Simulation summary

r2SCAN+rVV10 predicts that anatase TiO2 with 4 Ti replaced by V and 1 Ti vacancy per 16 f.u. (most stable of the configurations tested, unstressed, C2 space group) (remark: not checked against measurements) has a CN_eff(V) of 4.2, a Δr_max(V) from the ideal site of 0.31 Å and a Δr_max(O) from the ideal site of 0.38 Å.